Simulation summary

With r2SCAN+rVV10, we obtain for Np2Fr2S5 (Cmce) a shortest Np–S bond length of 2.70 Å and a shortest Fr–S bond length of 3.49 Å.
Calculations on Pd4Zr3 (R-3) with r2SCAN yield a shortest Zr–Pd bond length of 2.70 Å and a nearest-neighbour Pd–Pd distance of 2.77 Å.
Calculations on SrMgBe2F8 (C2/m) with r2SCAN yield a shortest Be–F bond length of 1.51 Å, a shortest Mg–F bond length of 1.91 Å and a shortest Sr–F bond length of 2.49 Å.
Calculations on BiZnBa2As (Cmc2_1) with r2SCAN+rVV10 yield a shortest Zn–As bond length of 2.64 Å, a shortest Zn–Bi bond length of 2.99 Å and a shortest Ba–As bond length of 3.19 Å.